Computed values

Q: What does HSE06 give for YLuH4 (space group P4/mmm) (1 + 1 superlattice)?
A: The Θ_D (elastic) is 446.9 K.